Compound  Case  Theory  Remark  Result
α-cristobalite SiO₂(101), θ(F) = 4.9 nm⁻²  ligand transfer F* + GeCl4 → Cl* + GeFCl3, which hands Cl to a top Si atom (originally bonded to 3 O and 1 F), 1.63 nm² surface cell  rev-vdW-DF2//r²SCAN+rVV10  r2SCAN+rVV10 missed its lab check on barriers  energy barrier from the adsorbed state 2.02 eV; saddle-point energy relative to the separated reactants 1.72 eV; reverse barrier from the adsorbed products 1.33 eV; maximum energy climb along the path through desorption, from any state to a later one 2.02 eV
4H-SiC(0001̄) that is otherwise covered with H  reaction SiCl2(g) + CH3* → CH2(SiHCl2)* (insertion in a surface bond) at a surface C atom, H* on an C next to the site, 0.98 nm² cell  HSE06-D3(BJ)//r²SCAN+rVV10  not checked against measurements  energy barrier measured from the adsorbed state 1.91 eV; ΔE_TS with reactants at infinite separation as reference 1.45 eV; activation energy of the reverse reaction 3.18 eV; energetic span δE, max(E_j − E_i) with state j after state i 1.91 eV